## BaSc2Se4 (Cmcm)
r²SCAN+rVV10 results
G-modulus: 34 GPa
E-modulus: 85 GPa

## In2SiSe3 (P-1)
r²SCAN+rVV10 results
total magnetic moment per atom: 0.00 μB per atom

## Li2TbYTe4(101) slab (Cm)
r²SCAN+rVV10 results
surface energy σ: 0.52 J m-2

## Ga3RhO6 (Cm)
r2SCAN meta-GGA results
total magnetic moment per atom: 0.00 μB per atom